{"compound": "a-SiO2 (4.1 OH/nm²)", "system": "reaction O-H* + O-B(OiPr)2* → (O)2B(OiPr)* + iPrOH (later ligand exchange; following O-H* + B(OiPr)3 → O-B(OiPr)2* + iPrOH; the grafted B is bonded to one O of the surface), 1.45 nm² surface cell", "method": "r2SCAN+rVV10", "remark": "one patch of a glass that a learned potential made", "highest occupied level of the slab (after the step, with any gaseous product gone, relative to vacuum) [eV]": -7.77, "lowest unoccupied level of the slab (after the step, with any gaseous product gone, relative to vacuum) [eV]": -1.56, "change in the cell's outward dipole (after the step, with any gaseous product gone, from the surface before the step) [e Å]": -0.05}
{"compound": "β-Si3N4(0001) with 6.0 NH2 and 6.0 NH per nm²", "system": "reaction N-SiH(NMe2)2* + NH3 + NH3 → N-SiH(NH2)(NMe2)* + HNMe2 + NH3 (co-reactant's ligand exchange; following N-H* + SiH(NMe2)3 → N-SiH(NMe2)2* + HNMe2; the grafted Si is bonded to one NH of the surface), 1.50 nm² cell", "method": "r2SCAN+rVV10", "highest occupied level of the slab (before the step, relative to vacuum) [eV]": -4.39, "lowest unoccupied level of the slab (before the step, relative to vacuum) [eV]": -0.66, "change in the cell's outward dipole (at the transition state, from the surface before the step) [e Å]": 0.08}